trigonal Fr3KO6Te2 in P-3m1, no. 164
functional: r²SCAN + SOC
valence spin splitting: 0.00 meV
valence spin splitting coefficient α: 0.00 eV Å
conduction spin splitting: 0.00 meV
conduction spin splitting coefficient α: 0.00 eV Å

SrCaZnSi3 in Fmmm
functional: r2SCAN meta-GGA
plasma frequency: 3.35 eV
rms Fermi velocity: 4.98 ×10⁵ m/s
resistivity times mean free path: 23.6 ×10⁻¹⁶ Ω m²
lowest plasma frequency: 2.19 eV
highest plasma frequency: 4.07 eV
resistivity times mean free path along best axis: 17.0 ×10⁻¹⁶ Ω m²

tetragonal Br5Cl2Cs3Hg2 in I4/mmm, no. 139
functional: r²SCAN+rVV10
electron mass (in the ab plane): 0.26 m_e
electron mass (along c): 2.7 m_e

tetragonal PdRh4Sn3Sr2 in P-4m2, no. 115
functional: r2SCAN meta-GGA
states at the Fermi level per eV per atom of its element (Sr 4d): 0.26
states at the Fermi level per eV per atom of its element (Rh 4d): 0.41
states at the Fermi level per eV per atom of its element (Pd 4d): 0.47
states at the Fermi level per eV per atom of its element (Sn 5s): 0.041
states at the Fermi level per eV per atom of its element (Sn 5p): 0.30

La6Si2Sb in Immm
functional: r2SCAN meta-GGA
sizes of spin moments (with spin-orbit coupling, La): 0.17 μB
net spin moment (with spin-orbit coupling): 2.28 μB per formula unit

tetragonal IrO4Rb2Tl in I-4m2, no. 119
functional: r2SCAN meta-GGA
sizes of spin moments (with spin-orbit coupling, Ir): 0.64 μB
sizes of spin moments (with spin-orbit coupling, O): 0.20 μB
net spin moment (with spin-orbit coupling): 1.89 μB per formula unit

Zn2(SeO4)(TeO3) in P21
functional: r2SCAN meta-GGA
electron mass (along b): 1.3 m_e
electron mass (at 5° from c): 1.4 m_e
electron mass (at 5° from the normal to the bc plane): 1.7 m_e

monoclinic C15H8F3NO2 in Cc, no. 9
functional: r²SCAN+rVV10
electron mass (along c): 2.7 m_e
electron mass (along b): 3.3 m_e

orthorhombic BaCu3Ni2 in Cmcm, no. 63
functional: r2SCAN meta-GGA
mean Bader basin volume (Ba): 24.9 Å³
mean Bader basin volume (Ni): 14.2 Å³
mean Bader basin volume (Cu): 15.1 Å³

triclinic F2O7Te2V2 in P-1, no. 2
functional: r²SCAN+U+rVV10
bulk over shear modulus: 1.33
longitudinal sound speed: 4.46 km/s
transverse sound speed: 2.73 km/s
mean sound speed: 3.02 km/s
Debye temperature: 385 K
minimum lattice thermal conductivity: 1.0 W/(m K)

MgPd4In in Cmmm
functional: r2SCAN meta-GGA
shear modulus: 35.0 GPa
Young's modulus: 96.9 GPa
Poisson ratio: 0.38
density: 9.82 g/cm³
hydrostatic bulk modulus: 138 GPa
universal anisotropy index: 7.6

Tl3AgU2Te6 in C2/m
functional: r²SCAN+rVV10
volume: 33.6 Å³ per atom